First-principles data

Calculations on Mg₃BeSe₄ in I4̄2m, #121 with HSE06 yield a magnetic moment per atom of 0.0 μ_B/atom. With HSE06, we obtain for Ag2InGaS4 in I-4 a calculated energy gap of 1.9 eV.